Simulation summary

With DFT (r2SCAN), we obtain for ThAu$_2$Al$_2$ in #129 a Th-site V$_{zz}$ of 14.7 ×10²¹ V/m², a Th-site field-gradient asymmetry parameter of 0.00, a Th NQCC (absolute value) of 1109 MHz and a maximum thorium nuclear quadrupole resonance (NQR) frequency of 333 MHz. With DFT (r2SCAN), we obtain for Ti2MnAg in P4/mmm a Ti-site V$_{zz}$ of 1.04 ×10²¹ V/m², a Ti-site field-gradient asymmetry parameter of 0.00, a Ti NQCC (absolute value) of 6.19 MHz, a maximum titanium nuclear quadrupole resonance (NQR) frequency of 1.33 MHz, a Mn-site V$_{zz}$ of 2.76 ×10²¹ V/m² and a Mn-site field-gradient asymmetry parameter of 0.00. Calculations on NiPd$_2$Sn$_4$ in #12 with DFT (r2SCAN) yield a Ni-site V$_{zz}$ of -2.72 ×10²¹ V/m², a Ni-site field-gradient asymmetry parameter of 0.53, a Ni NQCC (absolute value) of 10.7 MHz, a maximum nickel nuclear quadrupole resonance (NQR) frequency of 5.57 MHz, a Pd-site V$_{zz}$ of -5.67 ×10²¹ V/m² and a Pd-site field-gradient asymmetry parameter of 0.53. With r2SCAN+U+rVV10, we obtain for Tl$_2$AgCuCl$_5$ in #36 an Ag-site V$_{zz}$ of 2.90 ×10²¹ V/m², an Ag-site field-gradient asymmetry parameter of 0.43, a Cu-site V$_{zz}$ of -6.20 ×10²¹ V/m², a Cu-site field-gradient asymmetry parameter of 0.43, a Cu NQCC (absolute value) of 33.0 MHz and a maximum copper nuclear quadrupole resonance (NQR) frequency of 17.0 MHz. Calculations on Y$_4$ScPd$_5$ in #123 with DFT (r2SCAN) yield a Sc-site V$_{zz}$ of 1.55 ×10²¹ V/m², a Sc-site field-gradient asymmetry parameter of 0.00, a Sc NQCC (absolute value) of 8.23 MHz and a maximum scandium nuclear quadrupole resonance (NQR) frequency of 1.76 MHz. With DFT (r2SCAN), we obtain for SrScMg$_4$ in #216 a Sr-site V$_{zz}$ of 0.00 ×10²¹ V/m², a Sc-site V$_{zz}$ of 0.00 ×10²¹ V/m², a Mg-site V$_{zz}$ of 0.17 ×10²¹ V/m², a Mg-site field-gradient asymmetry parameter of 0.00, a Mg NQCC (absolute value) of 0.802 MHz and a maximum magnesium nuclear quadrupole resonance (NQR) frequency of 0.241 MHz. Calculations on Ba$_2$PtUS$_6$ in #87 with r2SCAN+rVV10 yield a Ba-site V$_{zz}$ of -3.27 ×10²¹ V/m², a Ba-site field-gradient asymmetry parameter of 0.00, a Ba NQCC (absolute value) of 18.7 MHz, a maximum barium nuclear quadrupole resonance (NQR) frequency of 9.33 MHz, a U-site V$_{zz}$ of -9.61 ×10²¹ V/m² and a U-site field-gradient asymmetry parameter of 0.00. Calculations on LuSi in Cmcm with DFT (r2SCAN) yield a Lu-site V$_{zz}$ of -3.69 ×10²¹ V/m², a Lu-site field-gradient asymmetry parameter of 0.46, a Lu NQCC (absolute value) of 312 MHz, a maximum lutetium nuclear quadrupole resonance (NQR) frequency of 65.3 MHz, a Si-site V$_{zz}$ of -2.57 ×10²¹ V/m² and a Si-site field-gradient asymmetry parameter of 0.54. Calculations on La$_9$In$_2$Ga in #123 with DFT (r2SCAN) yield an In-site V$_{zz}$ of 0.71 ×10²¹ V/m², an In-site field-gradient asymmetry parameter of 0.00, an In NQCC (absolute value) of 13.3 MHz, a maximum indium nuclear quadrupole resonance (NQR) frequency of 2.21 MHz, a Ga-site V$_{zz}$ of -0.88 ×10²¹ V/m² and a Ga-site field-gradient asymmetry parameter of 0.00. Calculations on NH4CsBr2 in I41/amd with DFT (r2SCAN) yield a Cs-site V$_{zz}$ of 4.34 ×10²¹ V/m², a Cs-site field-gradient asymmetry parameter of 0.00, a Cs NQCC (absolute value) of 0.360 MHz, a maximum cesium nuclear quadrupole resonance (NQR) frequency of 0.077 MHz, a N-site V$_{zz}$ of -0.31 ×10²¹ V/m² and a N-site field-gradient asymmetry parameter of 0.00. Calculations on ordered Ba$_{0.5}$Ca$_{0.5}$Zr$_4$P$_6$O$_{24}$ in #2 with DFT (r2SCAN) yield a Ba-site V$_{zz}$ of -21.8 ×10²¹ V/m², a Ba-site field-gradient asymmetry parameter of 0.09, a Ba NQCC (absolute value) of 124 MHz, a maximum barium nuclear quadrupole resonance (NQR) frequency of 62.2 MHz, a Ca-site V$_{zz}$ of -4.70 ×10²¹ V/m² and a Ca-site field-gradient asymmetry parameter of 0.19. With DFT (r2SCAN), we obtain for BaSr$_4$Ga$_2$ in #65 a Ba-site V$_{zz}$ of 5.50 ×10²¹ V/m², a Ba-site field-gradient asymmetry parameter of 0.01, a Ba NQCC (absolute value) of 31.4 MHz, a maximum barium nuclear quadrupole resonance (NQR) frequency of 15.7 MHz, a Ga-site V$_{zz}$ of -4.62 ×10²¹ V/m² and a Ga-site field-gradient asymmetry parameter of 0.07.